Simulation summary

At the HSE06 level, Cd3BeS4 (space group I-42m) shows a theoretical band gap of 2.75 eV.
At the r2SCAN level, Ge₂IrLu₂ (space group C2/m) shows a bulk modulus of 115 GPa.
According to r2SCAN, H₄MnPd₅ (space group Cmmm) has an energy of formation of -0.20 eV per atom.
According to HSE06, AlGeTe (space group R-3m) has a size of the change in the HSE06 band gap for 1% of stretch in the plane of 286 meV.
According to revTPSS, Mn5Ge (space group Cmmm) has a volume of 11.6 Å³ per atom.
According to r2SCAN+rVV10, NaAgCdS2 (space group P2/m) has an energy of formation of -0.75 eV per atom.
At the PBEsol+DMFT at 600 K, paramagnetic level, ilmenite-type manganese metagermanate (space group R-3) shows a largest instantaneous local moment along one axis by DMFT of 4.87 μB, a paramagnet's largest lasting local moment along one axis by DMFT of 4.85 μB and a gap of the paramagnet by DMFT of 3.81 eV.
At the r2SCAN+rVV10 level, I₆PdSe₂ (1-21) (space group P-1) shows a surface energy of 0.20 J/m².